Computed values

- amorphous HfO<sub>2</sub> film surface with an areal OH density of 6.7/nm², reaction [C2H5O]* + HfCp(NMe2)3 → NMe2* + [C2H5O]Hf(C5H5)(NMe2)2 (HfCp(NMe2)3 = (cyclopentadienyl)tris(dimethylamido)hafnium) at a full inhibitor layer of ethanol (bound by EtOH + OH* → C2H5O* + H2O; 5.9 per nm²), supercell area 1.19 nm², p<sub>gas</sub> = 10 Pa: transition-state theory on r2SCAN+rVV10 (remark: not checked against measurements; a higher saddle may lie on the way; from a constrained structure, not a true saddle; in the adsorbed product the ligand only bridges to the surface; one patch of a glass that a learned potential made; the constraint may raise the top; with estimated vibrations) log10 of the site-normalised net rate (s⁻¹) at 150 °C, parallel reactions not considered -36.8, log10 of the site-normalised net rate (s⁻¹) at 250 °C, parallel reactions not considered -31.2, log10 of the site-normalised net rate (s⁻¹) at 350 °C, parallel reactions not considered -27.3
- amorphous SiO2 with 4.1 OH per nm², reaction O-[C4H12NSi]* + Ti(NMe2)4 → O-Ti(NMe2)3* + [C4H12NSi]NMe2 (Ti(NMe2)4 = tetrakis(dimethylamido)titanium) at a full inhibitor layer of bis(dimethylamino)dimethylsilane (bound by SiMe2(NMe2)2 + H* → SiC4H12N* + C2H7N; 2.1 per nm²), 1.45 nm² cell, gas at 10 Pa: transition-state theory on optB88-vdW//r2SCAN+rVV10 (remark: not checked against measurements; an unconfirmed saddle; one patch of a glass that a learned potential made; the slab has a lower form; with estimated vibrations) log10 of the site-normalised net rate (s⁻¹) at 150 °C, parallel reactions not considered -19.8, log10 of the site-normalised net rate (s⁻¹) at 250 °C, parallel reactions not considered -16.8, log10 of the site-normalised net rate (s⁻¹) at 350 °C, parallel reactions not considered -14.6
- β-Si<sub>3</sub>N<sub>4</sub>(0001) with surface group densities of 6.0 nm⁻² (OH) and 6.0 nm⁻² (NH), reaction O-H* + HfCp(NMe2)3 → O-Hf(C5H5)(NMe2)2* + HNMe2 (HfCp(NMe2)3 = (cyclopentadienyl)tris(dimethylamido)hafnium), supercell area 1.50 nm², p<sub>gas</sub> = 10 Pa: transition-state theory on optB88-vdW//r2SCAN+rVV10 (remark: r2SCAN+rVV10 missed its lab check on sticking probabilities; an upper limit; no saddle was found; the slab has a lower form) log10 of the site-normalised net rate (s⁻¹) at 150 °C, parallel reactions not considered 4.1, log10 of the site-normalised net rate (s⁻¹) at 250 °C, parallel reactions not considered 4.1, log10 of the site-normalised net rate (s⁻¹) at 350 °C, parallel reactions not considered 4.0, log10 of the site-normalised net rate (s⁻¹) at 450 °C, parallel reactions not considered 4.0
- clean (110) facet of Mo, reaction MoO2(acac)2 → MoO(acac)2* + O* (MoO2(acac)2 = bis(acetylacetonato)dioxomolybdenum) at a full inhibitor layer of butanethiol (bound by BuSH → C4H9S* + ½ H2; 5.9 per nm²), supercell area 1.54 nm², p<sub>gas</sub> = 10 Pa: transition-state theory on r2SCAN+rVV10 (remark: not checked against measurements; from a constrained structure, not a true saddle; the final products' energy is unknown; with estimated vibrations) log10 of the site-normalised net rate (s⁻¹) at 150 °C, parallel reactions not considered -63.3, log10 of the site-normalised net rate (s⁻¹) at 250 °C, parallel reactions not considered -52.2, log10 of the site-normalised net rate (s⁻¹) at 350 °C, parallel reactions not considered -44.7
- amorphous Al<sub>2</sub>O<sub>3</sub> film surface with an areal OH density of 7.2/nm², reaction Mo(CO)6 → Mo(CO)5* + CO at a full inhibitor layer of benzotriazole (bound by benzotriazole + OH* → C6H4N3* + H2O; 3.6 per nm²), supercell area 1.11 nm², p<sub>gas</sub> = 10 Pa: transition-state theory on HSE06-D3(BJ)//r2SCAN+rVV10 (remark: not checked against measurements; from a constrained structure, not a true saddle; one patch of a glass that a learned potential made; the final products' energy is unknown; the slab has a lower form; with estimated vibrations) log10 of the site-normalised net rate (s⁻¹) at 150 °C, parallel reactions not considered -68.9, log10 of the site-normalised net rate (s⁻¹) at 250 °C, parallel reactions not considered -55.8, log10 of the site-normalised net rate (s⁻¹) at 350 °C, parallel reactions not considered -46.8
- clean TiN(100) surface, reaction Ru(tmm)(CO)3 → Ru(tmm)(CO)2* + CO* (Ru(tmm)(CO)3 = tricarbonyl(trimethylenemethane)ruthenium) at a full inhibitor layer of 1,2,4-triazole (bound by triazole → C2H2N3* + ½ H2; 5.6 per nm²), supercell area 1.78 nm², p<sub>gas</sub> = 10 Pa: transition-state theory on optB88-vdW//r2SCAN+rVV10 (remark: not checked against measurements; from a constrained structure, not a true saddle; the final products' energy is unknown; with estimated vibrations) log10 of the site-normalised net rate (s⁻¹) at 150 °C, parallel reactions not considered -43.7, log10 of the site-normalised net rate (s⁻¹) at 250 °C, parallel reactions not considered -35.8, log10 of the site-normalised net rate (s⁻¹) at 350 °C, parallel reactions not considered -30.4
- clean (0001) facet of Ru, reaction Ta(NMe2)5 → C10H29N5Ta* + H* (by C-H scission; Ta(NMe2)5 = pentakis(dimethylamido)tantalum) at a full inhibitor layer of (dimethylamino)trimethylsilane (bound by SiMe3(NMe2) → SiC5H14N* + ½ H2; 1.9 per nm²), less one molecule per cell,, supercell area 1.57 nm², p<sub>gas</sub> = 10 Pa: transition-state theory on optB88-vdW//r2SCAN+rVV10 (remark: not checked against measurements; assumes that the H is carried off; with estimated vibrations) log10 of the site-normalised net rate (s⁻¹) at 150 °C, parallel reactions not considered 3.5, log10 of the site-normalised net rate (s⁻¹) at 250 °C, parallel reactions not considered 3.0, log10 of the site-normalised net rate (s⁻¹) at 350 °C, parallel reactions not considered 1.6
- bare W(110), reaction [C2H5O]* + Ru(EtCp)2 → EtCp* + [C2H5O]Ru(EtCp) (Ru(EtCp)2 = bis(ethylcyclopentadienyl)ruthenium) at a full inhibitor layer of ethanol (bound by EtOH → C2H5O* + ½ H2; 6.7 per nm²), less one molecule per cell,, 1.48 nm² cell, gas at 10 Pa: transition-state theory on rev-vdW-DF2//r2SCAN+rVV10 (remark: not checked against measurements; an inhibitor lifts off the surface, over an unknown barrier; from a constrained structure, not a true saddle; includes a rearrangement of the surface; the final products' energy is unknown; the reference layer relaxed to a lower form; the top may be a constrained point on the way into the layer; with estimated vibrations) log10 of the site-normalised net rate (s⁻¹) at 150 °C, parallel reactions not considered -31.3, log10 of the site-normalised net rate (s⁻¹) at 250 °C, parallel reactions not considered -25.7, log10 of the site-normalised net rate (s⁻¹) at 350 °C, parallel reactions not considered -21.8
- clean (111) facet of Cu, reaction Hf(OtBu)4 → C16H35HfO4* + H* (by C-H scission; Hf(OtBu)4 = tetrakis(tert-butoxo)hafnium) at a full inhibitor layer of aniline (bound by aniline → C6H6N* + ½ H2; 5.4 per nm²), less one molecule per cell,, supercell area 1.48 nm², p<sub>gas</sub> = 10 Pa: transition-state theory on r2SCAN+rVV10 (remark: not checked against measurements; assumes that the H is carried off; with estimated vibrations) log10 of the site-normalised net rate (s⁻¹) at 150 °C, parallel reactions not considered -29.5, log10 of the site-normalised net rate (s⁻¹) at 250 °C, parallel reactions not considered -25.0, log10 of the site-normalised net rate (s⁻¹) at 350 °C, parallel reactions not considered -21.8
- hydroxylated m-ZrO<sub>2</sub>(-111), bridging OH coverage 4.5 nm⁻², reaction O-H* + Ru(PhEt)(Et-chd) → O-Ru(PhEt)(Et-chd·H)* (Ru(PhEt)(Et-chd) = (1-ethyl-1,4-cyclohexadiene)(ethylbenzene)ruthenium), supercell area 1.33 nm², p<sub>gas</sub> = 10 Pa: transition-state theory on optB88-vdW//r2SCAN+rVV10 (remark: r2SCAN+rVV10 missed its lab check on sticking probabilities; a lower path may exist; the product can fall back, so it assumes a further step that takes 1 s; with estimated vibrations) log10 of the site-normalised net rate (s⁻¹) at 150 °C, parallel reactions not considered -11.3, log10 of the site-normalised net rate (s⁻¹) at 250 °C, parallel reactions not considered -12.0, log10 of the site-normalised net rate (s⁻¹) at 350 °C, parallel reactions not considered -12.6, log10 of the site-normalised net rate (s⁻¹) at 450 °C, parallel reactions not considered -13.0